First-principles data

r2SCAN meta-GGA gives Sc4BiSbSe2 (P2/m) a nearest neighbours (Sc–Se) of 2.76 Å, a nearest neighbours (Sc–Sb) of 2.90 Å and a nearest neighbours (Sc–Bi) of 2.94 Å.
r2SCAN shifted to the HSE06 gap predicts that CsRb2KSb2O5 (Cm) has a refractive index at 589 nm (at 19° from a) of 1.77, a refractive index at 589 nm (along b) of 1.85 and a refractive index at 589 nm (at 27° from c) of 1.86.
r2SCAN+rVV10 predicts that monoclinic Ba3Pt2Bi4 (C2/m) has a volume of 33.3 Å³/atom.
r2SCAN meta-GGA predicts that monoclinic NaAg(CN)2 (C2/c) has an electron mass (along b) of 0.48 m_e, an electron mass (along a) of 0.48 m_e and an electron mass (normal to the ab plane) of 2.6 m_e.
r2SCAN+rVV10 predicts that Nd3CuGeSe7 (P63) has a formation energy of -1.55 eV/atom.
r2SCAN meta-GGA gives rhombohedral BaCN2 (barium carbodiimide) (R-3m) an electrons per atom (filled shells, Ba 5p) of 6.0, a band centre from the valence band top (filled shells, Ba 5p) of -11.50 eV, an electrons per atom (filled shells, C 2p) of 2.0, a band centre from the valence band top (filled shells, C 2p) of -4.34 eV, an electrons per atom (filled shells, N 2p) of 4.2 and a band centre from the valence band top (filled shells, N 2p) of -2.63 eV.
r2SCAN meta-GGA gives orthorhombic La5Ni2Ga3 (Cmcm) a mean Bader charge (La) of 1.00 e, a mean Bader charge (Ni) of -0.84 e and a mean Bader charge (Ga) of -1.10 e.
r2SCAN+rVV10 gives monoclinic NH4Li(H2PO4)2 (P2_1/c) a bulk modulus of 36 GPa.
r2SCAN meta-GGA predicts that orthorhombic Ta3O7F (Cmmm) has a hole mass (along b) of 2.0 m_e, a hole mass (along a) of 3.6 m_e and a hole mass (along c) of 3.7 m_e.
r2SCAN+rVV10 gives triclinic C16H16CoN2O4 (P-1) an energy above hull of 158 meV/atom, a cohesive energy of 5.05 eV/atom and a density of 1.72 g/cm³.
r2SCAN meta-GGA gives Li2HfTiIr2Ge2 (P-4m2) a distance to the next valence band of 0.05 eV.
r2SCAN meta-GGA gives cubic AgMn2Se4 (Fd-3m) a states at the Fermi level per eV per atom of its element (Ag 4d) of 0.11, a states at the Fermi level per eV per atom of its element (Mn 3d) of 0.31 and a states at the Fermi level per eV per atom of its element (Se 4p) of 0.45.